Compound; Space group; Functional; Remark; Conduction-band effective mass [mₑ]
Cu2GeO2; C2/c, #15; DFT-PBEsol; -; 0.47
Y2Sc2AlN5; R-3m, #166; MGGAC; -; 0.30
AuPS2; Cm; MGGAC; doubtful; 0.45
Pb2Cd2SeSTe2; Pm; N12; doubtful: the gap is so narrow that the bands may be inverted; 0.19
KLi2LaP2; P-3m1; DFT (LDA); -; 0.94
ScGaAlN3; Imm2, #44; TASK; -; 0.53
BeCd2HgSe4; Pmm2, #25; PBEsol+U; -; 0.06
Cd2Pb2ZnSe5; R3m, #160; mBEEF; -; 0.68
Na2SCl4IBr; I4, #79; SOGGA; doubtful; 0.34
InAl4As4Bi; R3m, #160; DFT-r2SCAN; -; 0.08
NbV3O10; Pm, #6; HSE06+D3(BJ); -; 2.87
CuAlW2O8; C2/c, #15; DFT-r2SCAN; -; 1.57
CdMnS2; Pmm2, #25; r2SCAN+rVV10; not the ground state; 0.15
K2GaF5; P4/mmm; r2SCAN+D3(BJ)-ATM; -; 0.59
Be2SnZn2Te5; Imm2, #44; DFT-PBEsol; -; 0.51
Al2NP; Pmn21; MS-B86bl; -; 0.26
ordered Mg0.4Cd0.6S0.2Se0.8; Imm2, #44; DFT-r2SCAN; -; 0.17
CaYAgS3; C2/m, #12; SG4; -; 0.39
Li5InF8; I-4m2, #119; vdW-DF2; -; 0.79
CsRb3Mg4Bi4; I4mm; DFT-PBEsol; -; 0.06
SrAu2SiSSe3; P1, #1; OFR2; -; 0.28
Ga2CO; P-4m2; DFT-r2SCAN; -; 0.19
ZnAlAsO; Pca21, #29; r2SCAN+D3(BJ); -; 0.17
TiSi2C3; P3m1, #156; DFT-r2SCAN; doubtful; 1.11